DFT results

| Formula | Space group | Case | Method | Remark | Result |
|---|---|---|---|---|---|
| RbAg3Cd(CN)6 | P312 | - | r²SCAN | signs depend on the cell's orientation | d22 (SHG) -0.14 pm/V |
| La₂SiO₄Se | No. 57 | temperature: 300 K | r²SCAN | - | a-axis lattice thermal conductivity of a single 100 nm grain 1.6 W m-1 K-1; lattice thermal conductivity along the b axis within a single 100 nm grain 2.0 W m-1 K-1; phonon thermal conductivity in the c direction inside one 100 nm grain 1.6 W m-1 K-1 |
| In₂PdLa | No. 63 | - | r²SCAN | - | root-mean-square displacement of indium atoms along a at 298 K 0.104 Å; rms displacement of In along the b axis at 298 K 0.107 Å; In c-axis RMS displacement at 298 K 0.092 Å |
| CuC₁₀N₄H₄S₄Cl₂ | No. 2 | - | r²SCAN+rVV10 | - | averaged Cu self-IFC 140 N/m; averaged C self-IFC 695 N/m; averaged N self-IFC 589 N/m; averaged H self-IFC 232 N/m; averaged S self-IFC 300 N/m; averaged Cl self-IFC 69 N/m |
| BaCaGe | Pnma | holes | HSE06 with spin–orbit coupling | - | Seebeck coefficient at 900 K and a carrier concentration of 1e+18 cm⁻³ -170 uV/K; Seebeck coefficient at 900 K and a carrier concentration of 1e+19 cm⁻³ 375 uV/K; Seebeck coefficient at 900 K and a carrier concentration of 1e+20 cm⁻³ 338 uV/K; Seebeck coefficient at 900 K and a carrier concentration of 1e+21 cm⁻³ 159 uV/K |
| Ba₃Bi₂P₄O₁₆ | No. 15 | - | r²SCAN | - | averaged Ba self-IFC 94 N/m; averaged Bi self-IFC 205 N/m; averaged P self-IFC 983 N/m; averaged O self-IFC 310 N/m |
| KSmTe2 | R-3m | - | HSE | - | high-frequency dielectric constant ε_∞ 5.87; index of refraction (n) 2.42; Δn 0.380; sub-gap reflectivity R 0.173; electronic polarizability volume 21.3 Å³ per formula unit |
| YAgW2O8 | C2/m | at 300 K | r²SCAN | - | phonon thermal conductivity (κ_ph) 1.3 W m-1 K-1; lattice contribution to thermal conductivity in the isotopically pure limit 1.3 W m-1 K-1; κ_lat (grain size 100 nm) 1.2 W m-1 K-1; phononic thermal diffusivity 0.52 mm²/s; C_V per unit volume 2.48 MJ/(m³ K); anharmonic phonon linewidth as a percentage of phonon frequency (weighted by heat capacity) 3.7 |
| In₂Ti₂N | No. 166 | - | r²SCAN | - | vibrational Helmholtz energy A_vib at 50 K 45 meV per atom; vibrational Helmholtz energy A_vib at 100 K 42 meV per atom; vibrational Helmholtz energy A_vib at 200 K 26 meV per atom; vibrational Helmholtz energy A_vib at 298 K 2 meV per atom; vibrational Helmholtz energy A_vib at 600 K -115 meV per atom; vibrational Helmholtz energy A_vib at 1000 K -326 meV per atom |
| Al₅As₂PSe₃ | No. 25 | temperature: 300 K | r²SCAN | - | median group velocity of heat-carrying phonons along the direction of lowest thermal conductivity 1.9 km s⁻¹; median phonon lifetime (heat-carrying modes, minimum-κ direction) 69 ps |
| spinel Hf₃N₄ | - | - | r²SCAN | - | root-mean-square displacement of Hf along one axis at 0 K 0.028 Å; root-mean-square displacement of N along one axis at 0 K 0.051 Å |
| VGaMgO₄ | No. 74 | - | r²SCAN+U | - | total magnetic moment per atom 0.00 μ_B/atom |
| rutile SnO₂ | - | oxygen 1s core state | HSE | - | binding energy E_B (E_VBM = 0) 526.90 eV |
| KSbO₃ | No. 227 | temperature: 600 K | r²SCAN | - | phonon frequency at 50% of cumulative κ_lat (grain size 100 nm) 109 1/cm; phonon frequency at 90% of cumulative κ_lat (grain size 100 nm) 565 1/cm |
| AlGaMgTe₃Se | No. 1 | - | r²SCAN and r²SCAN+rVV10 | signs depend on the cell's orientation | linear electro-optic coefficient r52 -4.30 pm/V; linear electro-optic coefficient r41 -4.27 pm/V; linear electro-optic coefficient r63 -3.76 pm/V; linear electro-optic coefficient r13 1.05 pm/V; linear electro-optic coefficient r51 1.04 pm/V; linear electro-optic coefficient r53 -0.92 pm/V |
| MoTe₄Br | No. 2 | - | HSE06 with spin–orbit coupling | - | intrinsic carrier concentration at 600 K 6.9e+14 per cm³; intrinsic carrier concentration at 900 K 9.2e+16 per cm³ |